Simulation summary

* CuPd$_2$Pt$_3$ [P-3m1], (10-10) facet, 9.4 Å thin film: LDA DOS within ~0.2 eV of E$_F$ 1.594 states/eV per atom
* SrLa2 [P-3m1], (10-10) surface, 13.1 Å film: HSE12s DOS within ~0.2 eV of E$_F$ 1.403 states/eV per atom
* Zr5In [Cmmm], (010) surface, 20.4 Å film: LDA DOS within ~0.2 eV of E$_F$ 1.374 states/eV per atom
* AuInSn [F-43m], (110) facet, 7.0 Å thin film: r2SCAN+SOC DOS within ~0.2 eV of E$_F$ 0.576 states/eV per atom
* AuLaPd$_2$ [Pmma], (001) facet, 13.7 Å thin film: HSE06 DOS within ~0.2 eV of E$_F$ 0.328 states/eV per atom
* half-Heusler ErPtSb: PBEsol+SOC DOS within ~0.2 eV of E$_F$ 2.421 states/eV per atom, maximum site-projected spin moment 2.495 μ_B, largest absolute orbital contribution to an atom's magnetic moment 3.295 μ_B
* NbTi, (110) thin film, thickness ≈ 14 Å, Ta substituted for the outermost Nb: HSE06 DOS within ~0.2 eV of E$_F$ 1.333 states/eV per atom
* CoTi [Cmcm], (001) facet, 4.0 Å thin film: HSE06 DOS within ~0.2 eV of E$_F$ 0.494 states/eV per atom
* Sr2CaAg6, (10-10) film, about 7 Å thick ({11-20} on the underlying hexagonal axes), with Cd for the outermost Ag: LDA (remark: doubtful) DOS within ~0.2 eV of E$_F$ 0.666 states/eV per atom
* Sc4FeCo3 [I4/mmm], (100) surface, 4.3 Å film: HSE06 DOS within ~0.2 eV of E$_F$ 0.500 states/eV per atom, spin polarization around the Fermi energy -21.21 %, maximum site-projected spin moment 2.911 μ_B
* Mo$_3$Ta$_4$ [C2/m]: SCAN+rVV10 DOS within ~0.2 eV of E$_F$ 0.671 states/eV per atom
* AgSb$_3$ [R-3m], (11-20) facet, 12.6 Å thin film: r2SCAN (remark: doubtful: the cell's symmetry or starting geometry may have kept it from a lower structure) DOS within ~0.2 eV of E$_F$ 0.574 states/eV per atom
* MgMoTi$_2$, (110) thin film, roughly 9 angstroms thick, using the ordered phase's crystallographic axes: LDA DOS within ~0.2 eV of E$_F$ 1.231 states/eV per atom
* Al$_4$CoGd$_2$Ge$_2$ [I4/mmm]: vdW-DF2 DOS within ~0.2 eV of E$_F$ 0.391 states/eV per atom, spin polarization around the Fermi energy -35.62 %, maximum site-projected spin moment 6.760 μ_B
* NbPd [P4/mmm], (101) surface, 9.2 Å film: r2SCAN (remark: doubtful) DOS within ~0.2 eV of E$_F$ 0.961 states/eV per atom
* BaIr$_4$Si$_4$ [I4/m]: PBEsol DOS within ~0.2 eV of E$_F$ 0.327 states/eV per atom, G$_{VRH}$ 60.52 GPa, Young's modulus (Voigt–Reuss–Hill average) 162.7 GPa, c$_{11}$ 229.5 GPa, c$_{12}$ 149.3 GPa, c$_{13}$ 137.9 GPa
* In$_3$NiPd [P-3m1], (10-10) facet, 3.8 Å thin film: HSEsol (remark: doubtful) DOS within ~0.2 eV of E$_F$ 0.573 states/eV per atom
* ScIrSn [P-62m], (10-10) surface, 19.5 Å film: PBEsol DOS within ~0.2 eV of E$_F$ 0.560 states/eV per atom
* Pd$_4$ScSn$_2$Y [R-3m], (11-20) facet, 6.9 Å thin film: PBEsol DOS within ~0.2 eV of E$_F$ 0.456 states/eV per atom
* NbNi$_2$SeTe$_2$ [P2$_1$/m], atomically thin sheet, 2 layers thick: HSE03+SOC DOS within ~0.2 eV of E$_F$ 0.244 states/eV per atom
* Pd2B [Pnnm], (110) surface, 6.9 Å film: r2SCAN DOS within ~0.2 eV of E$_F$ 0.316 states/eV per atom
* PtS$_6$SnTa [Cm], atomically thin sheet, 2 layers thick: rVV10 DOS within ~0.2 eV of E$_F$ 0.367 states/eV per atom
* Ca$_2$CuGe$_2$ [C2/m]: LDA DOS within ~0.2 eV of E$_F$ 0.335 states/eV per atom
* CuRhScSi$_2$ [I-4m2]: PBEsol DOS within ~0.2 eV of E$_F$ 0.637 states/eV per atom, G$_{VRH}$ 55.35 GPa, Young's modulus (Voigt–Reuss–Hill average) 148.1 GPa, c$_{11}$ 196.6 GPa, c$_{12}$ 101.1 GPa, c$_{13}$ 139.4 GPa
* RuSeSn [P2$_1$/c], (010) facet, 9.4 Å thin film: PBEsol DOS within ~0.2 eV of E$_F$ 0.637 states/eV per atom
* Cu$_2$NiTi [P2$_1$/m]: MS0 DOS within ~0.2 eV of E$_F$ 0.568 states/eV per atom
* CoMgRhSi [F-43m], (110) facet, 6.2 Å thin film: PBEsol DOS within ~0.2 eV of E$_F$ 0.702 states/eV per atom
* Cr$_4$Mo$_2$V$_3$ [P-3m1], (10-10) facet, 7.2 Å thin film: r2SCAN DOS within ~0.2 eV of E$_F$ 0.891 states/eV per atom
* Co$_3$Hf$_2$Zr [P4/mmm], (110) facet, 8.8 Å thin film: r2SCAN DOS within ~0.2 eV of E$_F$ 0.639 states/eV per atom, spin polarization around the Fermi energy 11.96 %
* In$_3$PdRh$_2$Y$_3$ [P-62m], (10-10) facet, 12.9 Å thin film: WC DOS within ~0.2 eV of E$_F$ 0.723 states/eV per atom
* Cu$_2$PdY$_4$Zn, (11-20) thin film, thickness ≈ 7 Å, indexed as {110} in the underlying cubic cell, Ag substituted for the outermost Cu: HSE06 DOS within ~0.2 eV of E$_F$ 0.661 states/eV per atom
* Pd$_5$Zr$_3$ [P4/mmm], (110) facet, 4.9 Å thin film: HSE06 DOS within ~0.2 eV of E$_F$ 0.578 states/eV per atom